DFT results

compound & space group & functional & result \\
\hline
MgPdCuAu & F-43m, no. 216 & DFT (r2SCAN) & bandgap calculated with spin–orbit coupling (SOC) 0.00 eV \\
KNaMg$_{2}$P$_{2}$ & P4mm, no. 99 & DFT (r2SCAN) & energy above the convex hull 20 meV per atom; E$_{coh}$ 2.79 eV per atom; mass density 2.05 g/cm³ \\
gadolinium iodide & C2/m, no. 12 & r2SCAN+rVV10 & net magnetization 0.0 μB per atom \\
C$_{15}$H$_{13}$N$_{5}$O & P-1, no. 2 & hybrid DFT (HSE06) & computed min. direct gap 4.87 eV; bandgap calculated with spin–orbit coupling (SOC) 4.85 eV \\